Simulation summary

An O atom (neighbours Ga at 1.88 Å (which has 4 O), Zn at 2.07 Å (4 O), In at 2.10 Å (4 O), Zn at 2.49 Å (5 O); 2.48 Å from the defect) at an O vacancy (charge +2; the missing O was bonded to 1 In, 1 Ga and 2 Zn; nearest metals In at 2.2 Å, Zn at 2.3 Å, Ga at 2.5 Å, Zn at 2.6 Å and In at 3.6 Å) in amorphous oxide with a metal composition of In:Ga:Zn = 3:2:1 (1 eV broadening, energy scale calibrated to ZnO's measured peak) was studied in LAK with a full core hole on r2SCAN geometries (remark: such values missed their lab check; a learned potential made the glass; includes a lasting rearrangement of the glass), where its onset of the O K-edge absorption (where the cross-section reaches 0.25 Mb) equals 532.08 eV, its centroid of the O K-edge absorption (over 528 to 548 eV) equals 538.05 eV, its peak energy of the O K-edge absorption (1st of 2 peaks) equals 533.7 eV and its peak energy of the O K-edge absorption (2nd of 2 peaks) equals 535.4 eV.